First-principles data

[r2SCAN] CuPt-type PtAg, (0001) facet, Pt termination above Ag: work function = 5.86 eV
[r2SCAN with HSE06 band edges] hexagonal lithium peroxide in #189, C atom occupying an O lattice site, site 4h at 1/3 2/3 0.19 (remark: further charges may be stable): unpaired electrons (charge 0) = 0.00, unpaired electrons (charge -1) = 1, unpaired electrons (charge -2) = 0.00
[r2SCAN with HSE06 band edges] monoclinic SrCa₄O₅ in #12, O monovacancy, site 2c at 0 0 0.5, in the growth that favours it most (remark: further charges may be stable): formation energy with Fermi level in mid gap = -0.07 eV
[r2SCAN] Ca8Al3 in P-1, (1-10) surface, ending in Ca over Ca and 2 Al and, on the other side, ending in Ca over Ca and Ca2Al2: mean surface energy = 0.66 J/m², mean tensile surface stress averaged over directions = 0.6 N/m